DFT results

formula & symmetry & case & theory & result \\
\hline
Lu$_2$Ni$_{21}$B$_6$ & Fm$\bar{3}$m, no. 225 & - & r2SCAN & plasma energy 2.77 eV; v$_F$,rms 2.55 ×10⁵ m/s; figure of merit ρ$_{0λ}$ 19.7 ×10⁻¹⁶ Ω m²; current spin polarization 28 % \\
F8 Rb2 U1 & Imm2 & - & HSE06 & computed band-gap energy 4.64 eV \\
Ba$_3$SrNb$_2$O$_9$ & P6$_3$/m, no. 176 & - & r2SCAN & EFG tensor eigenvalue V$_{zz}$ for Sr -5.26 ×10²¹ V/m²; η$_Q$(Sr) 0.00; magnitude of e²qQ/h at the Sr site 38.8 MHz; highest ν$_{NQR}$(Sr) 6.46 MHz; EFG tensor eigenvalue V$_{zz}$ for Nb 5.94 ×10²¹ V/m²; η$_Q$(Nb) 0.00 \\
Ag$_3$TeS$_3$Cl & R3m, no. 160 & - & r2SCAN+rVV10 & computed band-gap energy 1.55 eV \\
C$_4$H$_8$BF$_4$N$_5$ & P$\bar{1}$, no. 2 & - & HSE06 & computed band-gap energy 5.19 eV \\
HfP$_2$S$_8$ & C2/m, no. 12 & - & r2SCAN+rVV10 & in-plane electron mass 0.65 mₑ; m*$_{DOS}$ (electrons) 1.4 mₑ; N$_C$ (300 K) 4.2e+19 cm^-3; energy of the next conduction band above the lowest one 0.88 eV; effective mass of a hole (m*$_h$) 1.4 mₑ; in-plane hole effective mass m*$_h$,∥ 1.4 mₑ \\
Np(BH$_4$)$_3$ & Fm$\bar{3}$c, no. 226 & - & r2SCAN & electron effective mass 15.00 mₑ \\
silver tetracyanoborate & P$\bar{4}$3m, no. 215 & - & GW (G0W0 from r2SCAN) & computed band-gap energy 7.46 eV \\
CaY2ScS4 & P2/m & - & r2SCAN & EFG tensor eigenvalue V$_{zz}$ for Ca -0.23 ×10²¹ V/m²; η$_Q$(Ca) 0.27; magnitude of e²qQ/h at the Ca site 0.226 MHz; highest ν$_{NQR}$(Ca) 0.048 MHz; EFG tensor eigenvalue V$_{zz}$ for Sc 0.16 ×10²¹ V/m²; η$_Q$(Sc) 0.94 \\
Tb$_2$Ru$_3$Ge$_5$ & Ibam, no. 72 & Mössbauer hyperfine parameters of 99Ru & r2SCAN & average isomer shift relative to Ru metal -0.44 mm/s \\
MgZnPdO$_4$ & Imma, no. 74 & - & GW (G0W0 from r2SCAN) & computed band-gap energy 2.49 eV \\
MgFe$_2$B$_4$ & Immm, no. 71 & - & r2SCAN + spin-orbit coupling & magnetic anisotropy energy density 0.73 MJ/m³; magnetocrystalline anisotropy (MCA) 0.13 meV per magnetic atom \\
CoGa2GeO6 & C2/c & - & r2SCAN+U & modulus of rigidity 77.7 GPa; E 205 GPa; Poisson's ratio σ 0.32; crystal density 5.78 g cm⁻³; modulus of hydrostatic compression 185 GPa; Ranganathan–Ostoja-Starzewski anisotropy index 0.62 \\
RbGaCr$_2$O$_8$ & C2/m, no. 12 & - & r2SCAN & splitting of the top two valence bands 0.19 eV \\
Nb$_3$Mo & P4/mmm, no. 123 & - & r2SCAN & (ρλ)_max (worst transport axis) 4.95 ×10⁻¹⁶ Ω m² \\
ordered Hg$_{0.75}$Zn$_{0.25}$Cl$_2$ & R$\bar{3}$m, no. 166 & - & r2SCAN+rVV10 & energy above the ground-state hull 37 meV atom⁻¹; energy of cohesion 2.15 eV/atom; crystal density 5.39 g cm⁻³; heat of formation with spin-orbit effects included -0.944 eV/atom \\